compound  symmetry  system  theory  remark  result  measured
tetragonal As2O5  -  -  r²SCAN+rVV10  -  calculated density 4.49 g/cm3; energy above the convex hull of competing phases -154 meV atom⁻¹; cohesive energy of the solid 4.17 eV atom⁻¹  As2O5 (P212121): cohesive energy 4.0329 eV per atom (0 K); As2O5 (phase not stated): density 4.32 g/cm³ (amorphous powder)
rhombohedral CsTaF6  No. 148  -  HSE06  -  theoretical direct band gap 8.72 eV; theoretical band gap in the presence of spin-orbit coupling 8.53 eV  -
orthorhombic Nd2Ni2Sn (0 0 1) surface  No. 71  spin-unpolarized  r2SCAN  -  surface energy 1.07 J m⁻²  -
trigonal Cs3In2B4N4  No. 156  -  r²SCAN+rVV10  -  volume 28.8 Å³ per atom  -
hexagonal Cr2V4N7  No. 187  -  r2SCAN  -  ΔH_f -0.98 eV atom⁻¹  -
trigonal PbSnTa2S4  No. 156  -  r²SCAN+rVV10  -  volume 21.3 Å³ per atom  -
H-type La2Si2O7 (1 0 0) surface  -  -  r2SCAN  -  VBM depth below vacuum 6.94 eV  -
La2AgPO2  C2/m  -  r2SCAN  -  shear modulus 23 GPa; E 61 GPa  -
Hg3SeS2  Cc  start: HSE06  G0W0 from HSE06  -  lowest direct HSE06+G0W0 bandgap 0.24 eV; G0W0 offset of the lowest direct gap above the band gap (HSE06 starting point) 0.00 eV  -
tetragonal RbNa2Tl4I7  No. 139  -  HSE06  -  theoretical band gap 3.14 eV  -
tetragonal Cu3AsO4 (1 0 3) surface  No. 121  -  r²SCAN+rVV10  perhaps lowered by a distortion  surface energy 0.34 J m⁻²  -
tetragonal Y2BeB2O7 (3 0 1) surface  No. 113  -  r2SCAN  -  surface energy 1.36 J m⁻²  -